Relaxed structures from a DFT study of interstitial H in amorphous In-Mg oxide (In:Mg = 5:1)

They can include metastable forms and reference structures, such as a clean host or a free molecule. Learned potentials proposed many of the starting structures, and made any amorphous part.

A periodic cell (HIn50Mg10O85, charge +1), relaxed in r2SCAN:
146
Lattice="12.3236 0 0 0 12.3236 0 0 0 12.3236" pbc="T T T"
O 6.389 7.46 0.152
O 9.154 9.281 0.307
In 1.121 6.669 0.424
O 8.909 1.849 0.47
In 6.283 5.313 0.488
O 11.287 6.664 0.51
O 10.9 11.476 0.654
O 3.339 2.934 0.752
O 12.072 3.358 1.174
In 11.845 0.926 1.359
O 4.147 0.316 1.474
O 6.428 3.394 1.455
O 2.096 10.277 1.46
O 4.054 7.796 1.647
Mg 6.077 11.899 1.554
O 1.572 1.271 1.69
In 12.196 9.887 1.695
O 9.225 5.102 1.782
O 8.354 11.708 1.869
O 1.736 5.429 1.96
O 0.775 7.922 2.088
Mg 6.056 7.978 2.16
O 6.285 10.034 2.176
In 1.729 3.331 2.261
In 10.088 7.075 2.266
In 4.745 2.285 2.372
In 3.797 5.809 2.384
O 5.974 5.902 2.52
In 8.568 9.776 2.486
In 8.616 1.303 2.625
In 10.876 3.856 2.845
O 8.146 7.711 2.78
O 0.222 11.608 2.78
In 2.466 11.97 2.772
O 6.456 1.064 2.905
In 2.632 8.735 2.873
O 10.617 9.075 2.948
O 10.76 1.502 3.021
In 7.438 4.554 3.222
O 3.605 3.904 3.252
O 11.096 5.906 3.618
Mg 0.82 6.275 3.629
O 8.994 3.23 3.672
O 0.421 3.694 3.909
O 3.587 10.457 3.957
O 2.862 6.866 4.126
O 5.715 8.222 4.178
In 5.719 10.323 4.173
In 11.807 0.206 4.443
O 1.118 9.072 4.431
O 4.135 1.567 4.475
O 7.918 9.882 4.544
O 6.133 3.571 4.684
O 8.447 0.8 4.815
In 7.756 7.767 4.941
O 1.599 12.279 4.899
O 8.194 5.631 5.045
In 6.277 1.461 5.054
In 11.426 9.141 5.059
Mg 4.034 3.659 5.166
O 10.719 11.033 5.415
In 4.512 7.176 5.465
In 9.527 2.477 5.59
In 10.373 5.968 5.655
O 0.334 6.16 5.705
In 2.214 10.335 5.71
O 6.207 11.704 5.723
O 9.832 7.945 5.86
In 8.636 11.296 5.863
O 11.403 1.547 5.95
In 0.525 4.038 6
In 2.746 1.196 6.144
O 2.388 3.248 6.349
O 10.729 4.069 6.313
O 4.583 5.266 6.261
Mg 1.593 7.505 6.325
In 6.742 4.741 6.389
O 3.355 8.65 6.466
O 6.464 7.211 6.58
O 7.77 2.701 6.739
O 0.457 9.119 6.843
O 4.734 1.671 7.121
H 8.793 9.031 7.148
O 3.099 11.588 7.184
O 8.131 9.672 7.474
In 5.165 11.885 7.514
O 9.319 12.124 7.667
In 11.472 0.637 7.801
O 1.311 1.206 7.959
O 2.445 6.755 8.048
O 0.423 4.24 8.336
O 9.441 5.439 8.321
Mg 4.285 5.599 8.256
In 6.461 8.421 8.268
In 8.238 1.451 8.362
O 6.149 4.477 8.398
Mg 10.78 4.037 8.476
O 5.183 10.047 8.549
Mg 1.942 2.987 8.558
In 3.427 8.659 8.619
O 10.348 2.13 8.705
In 12.248 9.299 8.794
O 6.461 0.444 8.924
In 5.183 2.488 8.995
O 12.181 11.441 9.016
O 3.532 4.02 9.112
Mg 9.776 7.221 9.071
Mg 8.961 10.719 9.119
In 2.122 12.004 9.173
In 1.086 5.964 9.338
O 4.819 7.307 9.403
O 7.7 7.291 9.375
O 1.955 9.827 9.415
In 7.782 5.052 9.511
O 11.873 7.309 9.539
O 10.216 9.236 9.517
O 8 2.645 10.044
O 3.956 0.315 10.112
O 7.501 10.22 10.479
In 5.623 11.299 10.527
O 9.653 12.137 10.457
O 2.004 2.437 10.653
O 10.765 3.988 10.718
In 9.87 1.978 10.857
O 5.266 2.877 11.003
O 9.413 6.893 11.039
In 11.757 11.626 11.073
In 3.442 4.015 11.245
O 1.401 5.127 11.241
In 7.801 8.295 11.273
O 1.606 11.882 11.315
O 2.303 7.768 11.423
In 10.853 8.301 11.45
O 4.368 9.786 11.364
In 0.306 3.317 11.463
O 11.754 1.39 11.567
O 7.766 4.724 11.551
In 4.402 7.678 11.698
In 2.273 9.889 11.692
O 0.057 9.595 11.788
O 6.656 0.108 12.048
In 6.998 2.288 11.97
In 2.967 1.034 12.083
In 9.8 5.159 12.118
In 8.695 11.45 12.162
O 4.288 5.598 12.303

A periodic cell (HIn50Mg10O85, charge +1), relaxed in HSE06:
146
Lattice="12.3236 0 0 0 12.3236 0 0 0 12.3236" pbc="T T T"
O 6.386 7.46 0.138
O 9.131 9.316 0.295
In 1.114 6.662 0.434
O 8.873 1.802 0.474
In 6.284 5.307 0.468
O 11.286 6.699 0.51
O 3.319 2.925 0.74
O 10.93 11.477 0.67
O 12.095 3.357 1.194
In 11.863 0.914 1.382
O 6.418 3.388 1.421
O 4.133 0.32 1.463
O 2.104 10.275 1.461
Mg 6.058 11.883 1.546
O 4.068 7.784 1.648
O 1.574 1.273 1.724
In 12.208 9.891 1.697
O 9.247 5.099 1.771
O 8.367 11.693 1.885
O 1.742 5.435 1.976
O 0.798 7.932 2.09
Mg 6.066 7.966 2.154
O 6.285 10.031 2.19
In 4.733 2.286 2.33
In 1.727 3.337 2.282
In 10.094 7.065 2.271
In 3.807 5.81 2.387
O 5.992 5.878 2.498
In 8.575 9.772 2.501
In 8.614 1.289 2.624
In 10.889 3.848 2.841
O 8.164 7.716 2.786
O 0.241 11.59 2.806
In 2.464 11.966 2.77
O 6.447 1.069 2.861
In 2.651 8.738 2.862
O 10.629 9.062 2.927
O 10.746 1.467 3.021
O 3.623 3.901 3.235
In 7.438 4.534 3.217
O 11.122 5.894 3.599
Mg 0.842 6.37 3.616
O 9.008 3.225 3.657
O 0.401 3.606 3.923
O 3.58 10.449 3.95
O 2.903 6.876 4.104
O 5.718 8.203 4.173
In 5.715 10.291 4.174
In 11.809 0.203 4.451
O 4.117 1.567 4.458
O 1.126 9.024 4.458
O 7.914 9.882 4.557
O 6.159 3.528 4.692
O 8.388 0.819 4.837
In 7.755 7.763 4.941
O 1.594 12.27 4.918
In 6.229 1.411 4.983
O 8.176 5.626 5.042
In 11.429 9.144 5.05
Mg 4.042 3.646 5.155
O 10.69 11.019 5.36
In 4.515 7.18 5.474
In 9.517 2.484 5.586
In 10.386 5.959 5.615
O 0.358 6.17 5.676
In 2.219 10.33 5.702
O 6.154 11.692 5.7
O 9.849 7.921 5.81
In 8.641 11.307 5.862
O 11.34 1.497 5.968
In 0.545 4.072 5.978
In 2.738 1.196 6.148
O 4.608 5.263 6.246
O 2.381 3.243 6.33
O 10.749 4.078 6.293
Mg 1.573 7.531 6.346
In 6.75 4.705 6.384
O 3.345 8.643 6.469
O 6.458 7.252 6.576
O 7.858 2.782 6.809
O 0.434 9.14 6.85
O 4.711 1.673 7.122
H 8.801 9.037 7.146
O 3.096 11.587 7.179
O 8.149 9.679 7.471
In 5.157 11.896 7.51
O 9.302 12.135 7.674
In 11.475 0.657 7.833
O 1.316 1.205 7.972
O 2.426 6.764 8.062
Mg 4.282 5.603 8.248
O 0.423 4.252 8.326
In 6.469 8.438 8.268
In 8.243 1.464 8.38
O 6.157 4.483 8.394
O 9.462 5.446 8.37
Mg 10.781 4.031 8.467
O 5.184 10.054 8.531
Mg 1.934 2.993 8.562
In 3.43 8.662 8.614
O 10.362 2.13 8.745
In 12.25 9.31 8.802
O 6.441 0.478 8.904
In 5.185 2.508 8.974
O 12.18 11.453 9.032
O 3.535 4.019 9.109
Mg 9.789 7.23 9.099
Mg 8.967 10.724 9.129
In 2.124 11.994 9.172
In 1.066 5.965 9.34
O 4.815 7.318 9.383
O 7.701 7.309 9.376
O 1.958 9.823 9.411
In 7.776 5.088 9.498
O 11.882 7.328 9.543
O 10.23 9.248 9.521
O 3.94 0.277 10.132
O 8.008 2.612 10.083
O 7.482 10.215 10.45
In 5.613 11.284 10.518
O 9.662 12.129 10.486
O 1.993 2.45 10.661
O 10.768 3.983 10.767
In 9.871 1.981 10.889
O 5.256 2.851 10.984
O 9.411 6.937 11.058
In 11.763 11.64 11.088
In 3.444 4.006 11.239
O 1.391 5.133 11.238
In 7.788 8.315 11.272
O 1.605 11.879 11.317
O 4.359 9.772 11.354
In 0.306 3.32 11.488
O 7.769 4.766 11.525
O 2.304 7.776 11.47
In 10.839 8.341 11.463
O 11.75 1.397 11.602
In 4.396 7.675 11.707
In 2.273 9.889 11.694
O 0.056 9.605 11.797
O 6.646 0.075 12.046
In 6.975 2.247 11.959
In 2.958 1.031 12.072
In 9.79 5.195 12.106
In 8.696 11.466 12.181
O 4.3 5.588 12.277

A periodic cell (In50Mg10O85), relaxed in r2SCAN:
145
Lattice="12.3236 0 0 0 12.3236 0 0 0 12.3236" pbc="T T T"
O 4.324 5.565 0.026
O 6.423 7.415 0.203
O 8.897 1.704 0.43
O 11.31 6.489 0.397
In 1.11 6.625 0.408
In 6.336 5.277 0.512
O 9.423 8.754 0.577
O 10.807 11.452 0.633
O 3.324 2.88 0.784
O 12.011 3.338 1.154
In 11.793 0.896 1.333
O 6.431 3.349 1.498
O 2.025 10.193 1.461
O 4.105 0.295 1.563
In 12.084 9.805 1.631
Mg 6.03 11.857 1.626
O 1.507 1.243 1.724
O 4.055 7.753 1.704
O 9.146 5.067 1.782
O 1.757 5.38 1.935
O 8.334 11.66 1.922
In 10.044 7.126 2.111
O 0.712 7.849 2.087
Mg 6.059 7.936 2.234
O 6.277 9.997 2.229
In 1.707 3.29 2.253
In 4.753 2.246 2.44
In 3.803 5.754 2.398
O 5.968 5.857 2.549
In 8.57 9.727 2.526
In 8.597 1.238 2.743
O 0.154 11.53 2.749
In 2.381 11.886 2.739
In 10.842 3.864 2.853
O 8.123 7.674 2.885
In 2.583 8.667 2.877
O 6.442 1.019 3.002
O 10.747 1.468 3.028
O 10.621 9.051 3.049
O 3.594 3.842 3.286
In 7.451 4.551 3.278
O 11.013 5.934 3.558
Mg 0.759 6.158 3.607
O 8.995 3.189 3.725
O 0.419 3.785 3.894
O 3.566 10.423 3.937
O 2.855 6.782 4.169
O 5.713 8.207 4.242
In 5.7 10.312 4.231
In 11.786 0.141 4.439
O 1.169 8.98 4.48
O 7.907 9.876 4.572
O 4.202 1.604 4.672
O 6.171 3.573 4.737
O 8.477 0.711 4.918
O 1.597 12.25 4.877
In 7.778 7.792 5.023
O 8.21 5.639 5.074
In 11.457 9.102 5.075
In 6.327 1.446 5.184
Mg 4.073 3.653 5.205
O 10.739 10.981 5.439
In 4.518 7.128 5.486
In 10.37 5.948 5.645
In 9.559 2.409 5.651
O 0.313 6.131 5.686
In 2.259 10.325 5.718
O 6.142 11.675 5.792
O 11.487 1.542 5.932
In 0.527 4.006 6.018
O 9.887 7.923 6.017
In 8.661 11.125 6.019
In 2.731 1.168 6.165
Mg 1.615 7.498 6.223
O 10.727 4.045 6.31
O 4.637 5.231 6.325
O 2.412 3.231 6.382
In 6.809 4.762 6.445
O 3.413 8.657 6.473
O 6.481 7.19 6.639
O 7.76 2.661 6.765
O 0.523 9.131 6.846
O 3.137 11.629 7.188
O 4.987 1.687 7.374
O 8.135 9.616 7.557
In 5.205 11.889 7.661
O 9.46 12.114 7.676
In 11.488 0.682 7.827
O 1.349 1.222 7.981
O 2.489 6.728 7.966
O 9.464 5.754 8.112
Mg 9.324 7.936 8.123
In 6.39 8.569 8.2
In 8.199 1.319 8.329
O 0.425 4.225 8.337
Mg 4.347 5.691 8.291
Mg 10.726 4.178 8.43
O 6.324 4.704 8.503
O 10.287 2.215 8.619
Mg 2.007 3 8.565
In 3.374 8.616 8.636
O 5.04 10.041 8.684
In 12.27 9.339 8.778
O 6.859 12.113 8.927
In 5.38 2.84 9.039
O 12.235 11.48 9.026
O 3.574 4.117 9.144
Mg 8.775 10.764 9.159
In 2.143 12.011 9.216
In 1.181 5.927 9.309
O 7.685 7.615 9.413
O 10.231 9.248 9.446
O 1.968 9.841 9.447
O 4.8 7.32 9.457
In 7.972 5.532 9.569
O 12.135 7.383 9.586
O 7.833 2.387 10.034
O 3.993 0.2 10.178
O 9.662 12.147 10.424
O 2.023 2.417 10.641
In 5.655 11.209 10.636
O 10.73 3.955 10.658
In 9.831 1.972 10.752
O 7.633 10.256 10.896
O 9.284 6.668 11.006
O 5.18 2.815 11.056
In 11.709 11.556 11.064
O 1.412 5.07 11.227
In 10.89 8.021 11.191
In 3.417 4.01 11.299
In 0.283 3.272 11.429
In 7.922 8.287 11.442
O 1.583 11.866 11.366
O 11.711 1.365 11.536
O 7.713 4.57 11.476
O 2.337 7.727 11.454
O 4.369 9.77 11.522
In 4.434 7.663 11.743
In 2.232 9.848 11.697
O 12.294 9.515 11.765
In 6.959 2.29 11.993
O 6.548 0.158 12.145
In 3.019 0.999 12.071
In 9.772 5.014 12.149
In 8.659 11.737 12.209

A periodic cell (In50Mg10O85), relaxed in HSE06:
145
Lattice="12.3236 0 0 0 12.3236 0 0 0 12.3236" pbc="T T T"
O 4.321 5.564 0.009
O 6.417 7.414 0.187
O 8.874 1.68 0.441
O 11.311 6.511 0.397
In 1.108 6.622 0.418
In 6.322 5.272 0.487
O 9.402 8.749 0.586
O 10.827 11.457 0.648
O 3.31 2.863 0.766
O 12.037 3.338 1.179
In 11.812 0.882 1.36
O 6.42 3.347 1.456
O 2.033 10.189 1.468
O 4.096 0.301 1.565
In 12.093 9.805 1.639
Mg 6.024 11.853 1.623
O 4.063 7.748 1.713
O 1.507 1.247 1.777
O 9.163 5.069 1.766
O 1.771 5.381 1.936
O 8.345 11.641 1.917
In 10.04 7.129 2.108
O 0.726 7.849 2.093
Mg 6.063 7.929 2.232
O 6.277 10.001 2.245
In 1.709 3.294 2.268
In 4.754 2.248 2.405
In 3.811 5.758 2.401
O 5.982 5.837 2.524
In 8.571 9.722 2.543
In 8.607 1.221 2.728
In 2.382 11.878 2.744
In 10.851 3.873 2.845
O 0.17 11.513 2.77
O 8.13 7.677 2.898
In 2.586 8.663 2.878
O 6.447 1.034 2.97
O 10.745 1.438 3.034
O 10.627 9.041 3.042
O 3.612 3.835 3.263
In 7.458 4.542 3.266
O 11.008 5.935 3.55
Mg 0.76 6.186 3.596
O 9.01 3.187 3.703
O 0.413 3.785 3.897
O 3.559 10.415 3.938
O 2.879 6.782 4.156
O 5.712 8.197 4.241
In 5.695 10.291 4.231
In 11.79 0.124 4.448
O 1.171 8.966 4.496
O 7.905 9.869 4.589
O 4.205 1.61 4.681
O 6.192 3.557 4.73
O 8.454 0.709 4.908
O 1.598 12.245 4.894
In 7.772 7.786 5.025
In 6.322 1.426 5.137
O 8.193 5.633 5.077
In 11.458 9.09 5.072
Mg 4.075 3.643 5.19
O 10.727 10.959 5.413
In 4.513 7.135 5.49
In 9.552 2.4 5.633
In 10.364 5.936 5.623
O 0.315 6.146 5.671
In 2.261 10.325 5.714
O 6.109 11.675 5.766
O 11.439 1.495 5.945
In 0.539 4.046 6.008
O 9.892 7.9 6.007
In 8.677 11.123 6.02
In 2.734 1.168 6.171
Mg 1.6 7.517 6.238
O 10.735 4.04 6.288
O 4.645 5.233 6.308
O 2.396 3.224 6.365
In 6.804 4.736 6.432
O 3.401 8.652 6.474
O 6.468 7.22 6.634
O 7.784 2.655 6.776
O 0.508 9.145 6.851
O 3.138 11.631 7.186
O 4.957 1.682 7.392
O 8.149 9.623 7.563
In 5.209 11.892 7.641
O 9.448 12.125 7.68
In 11.486 0.687 7.849
O 1.354 1.216 7.993
O 2.471 6.739 7.979
O 9.466 5.741 8.131
Mg 9.33 7.934 8.133
In 6.404 8.581 8.195
In 8.201 1.327 8.348
O 0.419 4.245 8.321
Mg 4.328 5.703 8.279
Mg 10.723 4.165 8.418
O 6.328 4.693 8.481
Mg 1.983 3.004 8.57
In 3.381 8.625 8.632
O 10.306 2.208 8.652
O 5.052 10.043 8.659
In 12.279 9.35 8.782
O 6.834 12.141 8.924
In 5.333 2.864 9.014
O 12.235 11.487 9.044
O 3.554 4.129 9.14
Mg 8.799 10.76 9.164
In 2.147 12.008 9.219
In 1.164 5.929 9.31
O 4.787 7.328 9.445
O 7.676 7.618 9.413
O 10.248 9.244 9.438
O 1.977 9.844 9.447
In 7.96 5.545 9.554
O 12.161 7.409 9.607
O 7.88 2.366 10.07
O 3.973 0.188 10.213
O 9.679 12.136 10.448
In 5.653 11.21 10.627
O 2.008 2.433 10.65
O 10.736 3.946 10.7
In 9.848 1.965 10.782
O 7.635 10.257 10.893
O 5.196 2.843 11.025
O 9.298 6.703 10.99
In 11.72 11.566 11.084
O 1.406 5.079 11.223
In 10.899 8.039 11.193
In 3.411 4.008 11.296
In 7.919 8.291 11.444
O 1.584 11.863 11.374
In 0.283 3.279 11.461
O 7.713 4.617 11.452
O 2.338 7.742 11.503
O 4.367 9.764 11.499
O 11.717 1.37 11.575
In 4.429 7.667 11.749
In 2.237 9.851 11.705
O 12.289 9.525 11.781
In 6.95 2.267 11.978
O 6.541 0.144 12.142
In 3.01 0.993 12.067
In 9.759 5.055 12.128
In 8.657 11.734 12.212

A periodic cell (HIn50Mg10O85, charge +1), relaxed in r2SCAN:
146
Lattice="12.3236 0 0 0 12.3236 0 0 0 12.3236" pbc="T T T"
O 4.335 5.507 0.044
O 6.394 7.419 0.174
O 8.91 1.709 0.432
O 11.295 6.489 0.389
In 1.093 6.611 0.4
H 4.686 9.905 0.394
In 6.363 5.277 0.528
O 9.403 8.767 0.563
O 10.798 11.462 0.644
O 3.333 2.866 0.79
O 12.017 3.336 1.15
In 11.8 0.905 1.331
O 6.438 3.352 1.501
O 2.057 10.192 1.454
O 4.125 0.279 1.574
In 12.066 9.806 1.644
O 1.517 1.236 1.72
O 4.048 7.753 1.672
Mg 6.09 11.916 1.654
O 9.124 5.075 1.77
O 1.756 5.383 1.929
O 8.298 11.663 1.927
In 10.027 7.121 2.104
O 0.706 7.86 2.06
Mg 6.053 7.925 2.225
O 6.194 10.008 2.161
In 1.71 3.289 2.251
In 4.754 2.252 2.445
In 3.803 5.75 2.394
O 5.965 5.86 2.549
In 8.57 9.728 2.506
In 8.61 1.247 2.746
O 0.169 11.524 2.748
In 2.39 11.886 2.75
In 10.842 3.867 2.845
O 8.103 7.687 2.864
In 2.571 8.651 2.874
O 6.457 1.049 3.015
O 10.754 1.466 3.029
O 10.606 9.045 3.043
O 3.589 3.844 3.286
In 7.445 4.545 3.284
O 10.999 5.935 3.55
Mg 0.747 6.129 3.608
O 9.003 3.197 3.726
O 0.419 3.803 3.885
O 3.544 10.407 3.937
O 2.855 6.785 4.164
O 5.706 8.21 4.219
In 5.677 10.311 4.199
In 11.792 0.139 4.438
O 1.155 8.956 4.482
O 7.883 9.891 4.54
O 4.201 1.601 4.668
O 6.164 3.575 4.736
O 8.479 0.714 4.92
O 1.599 12.248 4.885
In 7.764 7.805 5.011
O 8.192 5.656 5.074
In 11.45 9.094 5.072
In 6.325 1.448 5.188
Mg 4.063 3.655 5.205
O 10.738 10.975 5.426
In 4.524 7.129 5.476
In 9.563 2.409 5.648
In 10.36 5.949 5.64
O 0.301 6.125 5.683
In 2.239 10.323 5.716
O 6.126 11.664 5.773
O 11.497 1.546 5.929
In 0.516 3.994 6.013
O 9.875 7.928 6.007
In 8.661 11.128 5.999
In 2.741 1.164 6.173
Mg 1.614 7.49 6.192
O 10.717 4.047 6.31
O 4.64 5.235 6.322
O 2.405 3.227 6.381
In 6.805 4.759 6.439
O 3.431 8.67 6.461
O 6.457 7.231 6.643
O 7.75 2.661 6.759
O 0.548 9.135 6.855
O 3.13 11.608 7.203
O 4.954 1.668 7.378
O 8.13 9.633 7.545
In 5.194 11.864 7.633
O 9.472 12.109 7.666
In 11.501 0.677 7.822
O 2.491 6.723 7.945
O 1.357 1.212 7.986
O 9.465 5.767 8.111
Mg 9.31 7.935 8.105
In 6.388 8.611 8.196
In 8.223 1.325 8.316
O 0.422 4.215 8.333
Mg 4.345 5.69 8.288
Mg 10.722 4.179 8.425
O 6.319 4.717 8.498
O 10.298 2.212 8.613
Mg 2.011 2.996 8.555
In 3.351 8.608 8.593
In 12.275 9.336 8.779
O 5.027 10.05 8.785
O 6.854 12.134 8.884
In 5.388 2.844 9.019
O 12.245 11.469 9.029
O 3.574 4.115 9.141
Mg 8.809 10.762 9.144
In 2.144 12.013 9.231
In 1.18 5.912 9.287
O 7.661 7.626 9.405
O 10.23 9.232 9.43
O 4.753 7.329 9.507
O 1.999 9.836 9.492
In 7.968 5.541 9.562
O 12.176 7.397 9.62
O 7.844 2.38 10.024
O 3.981 0.15 10.244
O 9.665 12.146 10.418
O 2.025 2.399 10.643
In 5.737 11.322 10.598
In 9.838 1.978 10.746
O 10.735 3.96 10.652
O 7.631 10.277 10.883
O 5.187 2.784 11.034
O 9.261 6.67 11.005
In 11.696 11.568 11.063
O 1.429 5.075 11.217
In 10.871 8.014 11.182
In 3.426 3.971 11.291
In 0.289 3.275 11.42
In 7.905 8.3 11.43
O 1.567 11.854 11.379
O 11.714 1.368 11.533
O 7.708 4.563 11.465
O 2.351 7.748 11.468
In 4.411 7.537 11.705
In 2.129 9.825 11.707
O 12.258 9.517 11.774
O 4.469 9.817 11.769
In 6.975 2.32 11.987
In 3.006 0.981 12.104
In 9.766 5.011 12.141
O 6.573 0.186 12.154
In 8.679 11.751 12.217

A periodic cell (HIn50Mg10O85, charge +1), relaxed in HSE06:
146
Lattice="12.3236 0 0 0 12.3236 0 0 0 12.3236" pbc="T T T"
O 4.329 5.505 0.029
O 6.387 7.417 0.157
O 8.893 1.686 0.447
O 11.295 6.511 0.389
In 1.091 6.606 0.412
H 4.68 9.903 0.376
In 6.346 5.272 0.504
O 9.379 8.762 0.569
O 10.817 11.466 0.658
O 3.322 2.848 0.775
O 12.044 3.333 1.177
In 11.819 0.891 1.359
O 6.429 3.35 1.461
O 2.061 10.186 1.46
O 4.117 0.284 1.576
Mg 6.087 11.911 1.648
O 4.053 7.746 1.68
In 12.073 9.805 1.655
O 1.52 1.238 1.766
O 9.142 5.075 1.754
O 1.768 5.383 1.934
O 8.307 11.644 1.922
In 10.021 7.124 2.101
O 0.717 7.858 2.07
Mg 6.054 7.918 2.22
O 6.195 10.011 2.178
In 1.713 3.293 2.268
In 4.755 2.253 2.411
In 3.809 5.755 2.401
O 5.979 5.841 2.525
In 8.57 9.722 2.524
In 8.621 1.231 2.729
In 10.851 3.876 2.838
O 0.183 11.507 2.768
In 2.391 11.875 2.754
O 8.11 7.689 2.878
In 2.573 8.646 2.876
O 6.463 1.064 2.979
O 10.752 1.435 3.037
O 10.61 9.035 3.036
O 3.607 3.838 3.265
In 7.452 4.536 3.27
O 10.992 5.935 3.543
Mg 0.744 6.16 3.596
O 9.017 3.194 3.704
O 0.414 3.803 3.888
O 3.537 10.398 3.937
O 2.878 6.787 4.154
O 5.703 8.197 4.214
In 5.67 10.289 4.199
In 11.796 0.121 4.448
O 1.154 8.945 4.495
O 7.88 9.884 4.56
O 4.203 1.607 4.673
O 6.186 3.553 4.727
O 8.456 0.71 4.909
O 1.601 12.244 4.9
In 7.754 7.798 5.011
In 6.32 1.424 5.134
O 8.171 5.648 5.081
In 11.449 9.079 5.071
Mg 4.066 3.644 5.191
O 10.727 10.951 5.401
In 4.519 7.138 5.482
In 9.557 2.399 5.63
In 10.352 5.935 5.618
O 0.301 6.143 5.667
In 2.238 10.322 5.713
O 6.087 11.665 5.748
O 11.447 1.496 5.942
In 0.531 4.04 6.003
O 9.879 7.903 5.999
In 8.681 11.128 6
In 2.743 1.167 6.178
Mg 1.6 7.508 6.207
O 10.726 4.041 6.288
O 4.654 5.237 6.306
O 2.388 3.223 6.364
In 6.801 4.72 6.427
O 3.416 8.665 6.464
O 6.438 7.278 6.639
O 7.776 2.654 6.769
O 0.534 9.149 6.859
O 3.126 11.609 7.201
O 4.899 1.67 7.391
O 8.158 9.647 7.555
In 5.188 11.876 7.613
O 9.462 12.122 7.672
In 11.502 0.684 7.845
O 1.36 1.208 8
O 2.476 6.734 7.957
O 9.466 5.752 8.13
Mg 9.322 7.927 8.115
In 6.415 8.64 8.186
In 8.229 1.338 8.337
O 0.418 4.24 8.317
Mg 4.33 5.703 8.28
Mg 10.722 4.168 8.415
O 6.321 4.701 8.476
O 10.32 2.207 8.646
Mg 1.985 3.001 8.559
In 3.363 8.614 8.589
In 12.289 9.344 8.784
O 5.043 10.056 8.756
O 6.814 12.184 8.878
In 5.327 2.866 8.992
O 12.246 11.473 9.047
O 3.549 4.131 9.139
Mg 8.851 10.755 9.151
In 2.15 12.008 9.233
In 1.17 5.918 9.294
O 7.65 7.628 9.401
O 10.251 9.225 9.423
In 7.954 5.553 9.547
O 4.731 7.333 9.513
O 2.013 9.835 9.495
O 12.202 7.42 9.64
O 7.903 2.36 10.066
O 3.966 0.138 10.271
O 9.687 12.134 10.443
In 5.74 11.332 10.584
O 2.012 2.414 10.655
O 10.745 3.952 10.696
In 9.862 1.97 10.777
O 7.633 10.28 10.872
O 5.205 2.815 11.001
O 9.271 6.704 10.987
In 11.71 11.577 11.085
O 1.422 5.082 11.218
In 10.88 8.028 11.183
In 3.421 3.966 11.291
O 7.706 4.607 11.443
In 7.899 8.305 11.429
O 1.57 11.848 11.385
In 0.291 3.282 11.455
O 2.349 7.758 11.515
O 11.724 1.371 11.573
In 4.403 7.534 11.703
In 2.124 9.823 11.716
O 12.254 9.526 11.791
O 4.467 9.813 11.755
In 6.973 2.303 11.971
O 6.57 0.176 12.148
In 2.995 0.973 12.105
In 9.752 5.051 12.119
In 8.68 11.747 12.221
